Simulation summary

A La_Y center in YScIn2N4 in P21/m, No. 11 (substitution level 1/4) was studied in GGA-PBEsol, where its substitutional energy equals 1.32 eV.
Within GGA-PBEsol, a (110)-oriented Nb2RuTe4 surface in C2/m, No. 12 (slab thickness = 3.5 Å) is found to have a surface energy per unit area of 0.95 J/m².
Within r2SCAN+D3(BJ), a (101)-oriented copper aluminum selenide surface in P42/m, No. 84 (slab thickness = 12.5 Å) is found to have a calculated E_gap of 2.27 eV. In experiments on bulk CuAlSe2 (chalcopyrite, I-42d), the band gap is 2.7 eV (298 K).
Within vdW-DF2, an Ir_Au center in gold in Fm-3m, No. 225 (substitution level 1/27) (remark: doubtful: it includes the strain energy of another functional's geometry) is found to have a substitutional energy of 1.24 eV.
Within GGA-PBEsol, a Cl_O center (next to 4 Sr) in Sr2Ru2O7 in I41/amd, No. 141 (substitution level 1/28) (remark: doubtful) is found to have a unit-cell edge length a of 7.377 angstrom, a c-axis length of 10.42 angstrom, a mean distance between the dopant and its 4 nearest neighbours of 2.605 angstrom and a relative variation of the volume per atom of 2.251 %.
Within EAM (force field), Ta5Mo in P-3m1, No. 164 is found to have a lowest zone-center optical phonon frequency (negative if imaginary) of 94.91 1/cm.
A (10-10) thin film of Mn3Sn (≈9 Å thick, Sn → Ge substitution at the outermost Sn sites) was studied in HSEsol, where its N(E) within ~0.2 eV of E_F equals 0.353 states/eV per atom, its spin polarization ratio near the Fermi energy equals -27.25 % and its maximum site-projected spin moment equals 3.818 μB.
a (0001)-oriented BaMg3 surface in P63/mmc, No. 194 (slab thickness = 10.7 Å) was studied in GGA-PBEsol, where its surface energy per unit area equals 0.51 J/m².
A nanosheet of At2Br in C2, No. 5 (2-layer stack) was studied in r2SCAN+D3(BJ), where its E_vac − E_CBM equals 5.02 eV.
A Pt_Pd center in Nb6VPd in I4/mmm, No. 139 (substitution level 1/4) was studied in HSE (remark: doubtful: it includes the strain energy of another functional's geometry), where its substitutional energy equals -1.13 eV.
Within GGA-PBEsol, KTlSe3 in Cmc21 (remark: without LO-TO splitting) is found to have an ω_max(Γ) of 226 1/cm.
Within HSE, Na2CdSiSe2S2 in C2, No. 5 is found to have a ⟨d_NN⟩ for Se of 2.291 angstrom and a ⟨d_NN⟩ for S of 2.132 angstrom.
Within rev-vdW-DF2, a nanosheet of SbVS4 in P2/m, No. 10 (3-layer stack) is found to have a cleaving energy of 0.29 J/m².
Within sX-LDA, ZrW2Cr3N6 in P312 is found to have a maximum site-projected spin moment of 3.130 μB.
Within r²SCAN, Sn substituting for Sb (next to 3 Ga and 1 In) in InGa3PSb3 in Amm2 (1 in 12) is found to have a calculated HOMO-LUMO energy gap ΔE_HL of 0.000 eV.
Within TM, ordered Si0.5Ge0.5 in Pmm2, No. 25 is found to have a calculated maximum gap around the Fermi energy of 0.460 eV and a calculated HOMO-LUMO energy gap ΔE_HL of 0.460 eV. In the lab, Si0.5Ge0.5 (alloy, amorphous) shows an optical gap of 1.43 eV (film, hydrogenated a-Si,Ge:H, about 50 at.% Ge, magnetron sputtered, Tauc plot).
a (10-10)-oriented MgY2Rh3 surface in P-3m1, No. 164 (slab thickness = 12.1 Å) was studied in HSE, where its calculated E_gap equals 0.00 eV.
WNi2Ru2 in C2/m, No. 12 was studied in GGA-PBEsol, where its formation energy per atom equals 0.01 eV per atom.
Within MACE-MPA-0+D3(BJ) (machine-learned potential), In3GaTeSe3 in Pm, No. 6 is found to have a formation energy per atom of -0.44 eV per atom.
Within r²SCAN, the (100) surface of KPdH in Cmcm (13.6 Å film) is found to have a surface energy per unit area of 0.36 J/m².
Within GGA-PBEsol, the (0001) surface of TiCo3 in P63/mmc (10.3 Å film) is found to have a surface energy per unit area of 2.61 J/m².
The (001) surface of LaIrIn4 in Pmma (22.3 Å film) was studied in PET-OMAD-S (machine-learned potential), where its surface energy per unit area equals 0.77 J/m².
a (010)-oriented CdZn3S2Se2 surface in Cm, No. 8 (slab thickness = 7.9 Å) was studied in SOGGA, where its E_vac − E_CBM equals 3.90 eV.
Cu5AlZnGa in Fmm2, No. 42 was studied in EV93, where its calculated E_gap equals 0.00 eV.
Sn substituting for As (6-fold site) in Sr2CdAs2 in Cmc21 (1 in 12) was studied in optB88-vdW (remark: doubtful: the moment doesn't fit the electron count, so bands are partly filled on this k-mesh), where its M_tot per cell equals 0.665 μB and its maximum site-projected spin moment equals 0.217 μB.
a (110)-oriented RuCoCuAl surface in F-43m, No. 216 (slab thickness = 8.2 Å) was studied in GGA-PBEsol, where its net magnetization equals 0.50 μB/atom.
Within HISS, Ir4CuAl2Ga in Fmm2, No. 42 is found to have a N(E) within ~0.4 eV of E_F of 0.202 states/eV per atom.
Within GGA-PBEsol, a (100)-oriented UPS surface in P4/nmm, No. 129 (slab thickness = 9.3 Å) is found to have a N(E) within ~0.2 eV of E_F of 1.788 states/eV per atom, a spin polarization ratio near the Fermi energy of 78.40 % and a maximum site-projected spin moment of 1.922 μB.
a (11-20)-oriented TlCrOsO6 surface in P312, No. 149 (slab thickness = 7.6 Å) was studied in HISS (remark: doubtful: it includes the strain energy of another functional's geometry), where its surface energy per unit area equals -0.18 J/m².
a (001)-oriented Ti4C2O surface in C2/m, No. 12 (slab thickness = 4.6 Å) was studied in r2SCAN+D3(BJ), where its surface energy per unit area equals 2.60 J/m².
a (010)-oriented Ta2Ni5 surface in Ibam, No. 72 (slab thickness = 10.9 Å) was studied in GGA-PBEsol, where its surface energy per unit area equals 2.67 J/m².
Within GGA-PBEsol, NaLiBe2Sb2 in P4mm is found to have an energy relative to the composition-weighted average of NaBeSb and LiBeSb in their P4/nmm forms of 18.02 meV/atom.